LDA run on wurtzite BP (space group P63mc, #186), As-on-B substitution, substituted fraction x = 1/24 (remark: doubtful: it includes the strain energy of another functional's geometry) finished: ΔE_sub = 4.48 eV
PET-MAD-S 1.6 (machine-learned potential) run on cubic K2CsSb, Na-on-Cs substitution, substituted fraction x = 1/8 finished: ΔE_sub = 0.59 eV